low-density a-InGaZnO4 model with ρ = 4.75 g·cm⁻³, O atom (bonded to 2 In and 1 Ga; 2.66 Å from the defect) at interstitial H (charge -1; as a hydroxyl; nearest metals Ga at 2.4 Å, In at 2.5 Å, Zn at 2.7 Å, In at 2.9 Å and In at 3.0 Å) / r2SCAN (remark: not checked against measurements; a learned potential made the glass; metals trap two of the electrons, and in HSE06 such forms are almost never as stable as charge +1; without the cell's charged background, about 0.2 eV higher per unit of positive charge; with the core hole its sign may differ) / ΔEB(O 1s, initial state) with respect to the pristine-film O average -0.22 eV / ΔEB(O 1s, initial state) with respect to the same site in the defect-free cell 0.22 eV
hcp Ru(11-20) substrate with a thin melt-and-quench RuO2 coating, overlayer of 41 atoms/nm², configurational average (n = 2), 80 Å² surface supercell / r2SCAN (remark: not checked against measurements; a learned potential made the layer) / fraction of reflected electrons with conserved in-plane wavevector 0.45 / fraction of electron reflection that is interband 0.55
4H-silicon carbide (P63mc), tantalum at an interstitial site (Ta_i), total magnetic moment 1 μB for q = +4 and 0 μB for q = +3 / DD-r²SCAN + one-dimensional multiphonon theory with HSE06 coupling (remark: the same atoms are lower as another defect; an unsure charge correction; the repulsion is overstated; depends on where the coupling is taken; such values missed their lab check badly, and real capture can be far faster) / hole-capture cross section of the +3 charge state at 300 K, direct multiphonon process 9.2e-22 cm²
3C-SiC (F-43m) containing 3.0×10²¹ cm⁻³ of substitutional As_Si (6.25% of the Si sublattice), regularly spaced neutral dopants, constrained to the pristine r2SCAN cell, no SO coupling / TASK on r²SCAN geometries (remark: not checked against measurements) / electron Fermi energy referenced to the conduction band edge 0.998 eV
hydroxylated wurtzite ZnO(0001), with 5.6 bridging OH per nm², surface Zn atom (bonded to 3 O, and to O of the adsorbate; 1.4 Å below the adsorbate-free surface's top heavy atom; one of 3 alike) beside the adsorbed product of the step OH* + MeSO3H → O3SMe* + H2O, coverage 0.92 per nm² / r²SCAN ΔSCF on r²SCAN+rVV10 geometries (remark: its lab check passed, but had no case like this; the slab has an unscreened polarization field; the slab's own field lowers the top's lines by roughly 0.2 eV against the substrate's; its calibration, in a metal, may not carry over; the product may have lower forms) / Zn 2p3/2 XPS binding energy referred to the vacuum level of the surface before adsorption and calibrated to a single measured peak 1024.74 eV
bare Co(0001), C atom (in CH3; bonded to 3 H, and to 3 Co of the surface) of reacted AlMe2Cl (split into CH3Al (on Co), CH3 (on Co) and Cl (on Co)), coverage 1.19 per nm² / r²SCAN on r²SCAN+rVV10 geometries (remark: other products may be lower) / atoms-in-molecules (AIM) charge on C in the ground state -0.45 e / Bader charge on C in the core-hole state, including the charge of the hole -1.24 e / Bader electrons gained by the adsorbate upon core-hole creation (overestimates the charge transfer) 0.66
ion-pair dissociation of gaseous BrF into Br⁺ and F⁻ by electron impact / r²SCAN-D4//ωB97X-D3(BJ) (remark: not checked against measurements) / thermochemical threshold at 0 K 11.06 eV
polar orthorhombic Pca2₁ Hf0.5Zr0.5O2 with Al on an Hf site paired with a vacant O site at the 180° domain wall on (010), unchanged tetragonal pattern, no offset of the polar layers, alternating (001) cation layers, defect complex of charge +1 at (0, 0, 0) and (-0.25, -0.25, -0.25) in the nonpolar parent's unit cell, 3-coordinated O site, one complex per 53 Å² of domain wall, wall propagating by O shifts within the same cation tetrahedron / PBEsol on r²SCAN+rVV10 geometries (remark: not checked against measurements) / Eb of the pristine domain wall (same wall area) 0.127 eV
wurtzite AlN alloyed with B at 4.17% of the cation sites, (0001) layer biaxially strained by -3%, one Al46B2N48 quasirandom cell, no configurational averaging / r2SCAN (remark: the same calculation in r2SCAN+rVV10 missed its lab check) / high-frequency dielectric constant perpendicular to the c axis 4.15 / ε∞ (E ∥ c) 4.42
gamma-InSe (R3m), interstitial Si / DD-RSH-CAM (remark: a lower state may be missing; this method missed its lab check) / upper limit of the stable charge-state range 2 e / q_min (lowest stable charge state) 0.00 e
amorphous InGaZnO_x (In/Ga/Zn molar ratio 5/1/6), In atom (bonded to 4 O; 3.86 Å from the defect) at an O vacancy (charge 0; the missing O was bonded to 1 In, 1 Ga and 1 Zn; nearest metals Ga at 1.5 Å, Zn at 1.7 Å, In at 2.4 Å, Zn at 3.2 Å and In at 3.7 Å) / r2SCAN (remark: such values missed their lab check, which had only other elements; a learned potential made the glass) / QCC C_Q for In-115 291 MHz / EFG asymmetry parameter η 0.73
anatase TiO2 (I41/amd), interstitial Mo / G0W0 from r²SCAN + r²SCAN relaxation energies (remark: a lower state may be missing; less sure for a partly filled d or f shell; an unsure finite-size correction; the host's gap is unsure; not converged with the cell's size; not checked against measurements) / transition level (+5/+6) above Ev 1.63 eV
otherwise H-covered Si(110), reaction GeH3Cl(g) → GeH3* + Cl* (dissociative adsorption) at two bonded surface atoms (bare Si and bare Si), 1.25 nm² cell / transition-state theory on HSE06-D3(BJ)//r²SCAN+rVV10 with a CCSD(T) cluster correction (remark: r2SCAN+rVV10 missed its lab check on barriers) / base-10 logarithm of the per-site rate (s⁻¹, per free site) of barrier crossing from the gas at 1 Torr and 400 °C 3.7 / base-10 logarithm of the per-site rate (s⁻¹, per free site) of barrier crossing from the gas at 1 Torr and 600 °C 3.3 / base-10 logarithm of the per-site rate (s⁻¹, per free site) of barrier crossing from the gas at 1 Torr and 800 °C 3.0 / base-10 logarithm of the per-site rate (s⁻¹, per free site) of barrier crossing from the gas at 1 Torr and 1000 °C 2.9 / lg(k/s⁻¹), adsorbed state → TS, at 400 °C 11.1 / lg(k/s⁻¹), adsorbed state → TS, at 600 °C 11.4
gaseous ZnCp, name: (cyclopentadienyl)zinc / r²SCAN-D4//ωB97X-D3(BJ) (remark: not checked against measurements) / vertical ionization potential 8.12 eV / first adiabatic ionization energy 7.74 eV / EA_vert 1.19 eV / EA_ad 1.73 eV / vertical electron detachment energy of the anion 2.65 eV
Mo on W's site beside O on Se's site in free-standing monolayer 2H-WSe2 / HSE06 (remark: a lower bound, as the guest's own compounds aren't counted; not checked against measurements) / formation energy E_f (q = 0, W-rich, μ_Mo from bcc Mo, μ_O from O2 gas) -2.65 eV / formation energy E_f (q = 0, Se-rich, μ_Mo from bcc Mo, μ_O from O2 gas) -3.62 eV
neutral Rb atom interacting with a neutral Re atom in vacuum, most stable electronic state found within the spin-unrestricted approach / scalar-relativistic CCSD(T) (remark: unlike r2SCAN's) / net number of unpaired spins at a separation of 1.6 Å 2 / net number of unpaired spins at a separation of 1.8 Å 2
gaseous SnF3Cl, name: chlorotrifluorotin / ωB97X-D3(BJ) / Hirshfeld charge of the tin atom 0.86 e / q_Hirshfeld per F atom -0.26 e / Hirshfeld charge of the chlorine atom -0.10 e
Ti3Al (P63/mmc), antisite disorder, long-range order parameter 0.00, where 1 is ordered and 0 random / LDA on PBEsol geometries / N(EF) 0.99 states/(eV atom) / total energy per atom referenced to the perfect lattice 0.108 eV per atom
gaseous AlMe(Me-amd), name: (N,N'-dimethylacetamidinato)(methyl)aluminium / binary-encounter-Bethe (BEB) theory on Hartree-Fock orbitals with an ωB97M-V threshold (remark: not checked against measurements) / total electron-impact ionization cross section at the peak 20.2 Å² / electron energy at the ionization cross section maximum 71 eV
gaseous SeO2⁺, doublet, cation of: selenium dioxide / ωB97X-D3(BJ) / Hirshfeld charge of the selenium atom 0.99 e / minimum Hirshfeld charge on a single O atom -0.08 e / maximum Hirshfeld partial charge among the O atoms 0.08 e / integrated spin density on the Se atom (Hirshfeld partitioning) 0.05 / minimum Hirshfeld atomic spin population ρs(O) 0.00 / maximum Hirshfeld spin population on a single O atom 0.94
methylated amorphous SiO2 (a model of SiOCH), with 2.8 Si-CH3 and 1.4 OH per nm², reaction O-H* + Ru(EtCp)(dmpd) → O-Ru(dmpd)* + EtCpH (Ru(EtCp)(dmpd) = (2,4-dimethylpentadienyl)(ethylcyclopentadienyl)ruthenium), 1.45 nm² cell / rev-vdW-DF2//r²SCAN+rVV10 (remark: r2SCAN+rVV10 missed its lab check on barriers; one patch of a glass that a learned potential made; the slab may have a lower form) / barrier height measured from the adsorbed state 1.66 eV / ΔETS (vs. separated reactants) 0.84 eV
m-hafnium oxide, nitrogen–hydrogen complex (N_O–H_i), charge -1, spin 1/2, on the O site with 3 Hf at a mean 2.08 Å, about C1 symmetry, nucleus: Hf with 7 O at 2.05 to 2.26 Å, 5.71 Å from the atom with the most spin / DD-PBE0 on HSE06 geometries (remark: this charge is never the stable one) / ∫(ρ↑ − ρ↓) dV over the atom's Voronoi cell 0.011 electrons
gaseous Co(EtCp)2, name: bis(ethylcyclopentadienyl)cobalt / ωB97M-V//ωB97X-D3(BJ) / ΔEel(doublet → quartet) 0.19 eV
Al/P co-substituted anatase TiO2 with 1 Al and 1 P on the Ti sublattice per 8 f.u., lowest-energy configuration found, zero stress / r²SCAN+rVV10 (remark: this method missed its lab check; these methods wrongly put other TiO2 phases below rutile) / ΔE_tot w.r.t. the rutile-type phase -1.5 meV per formula unit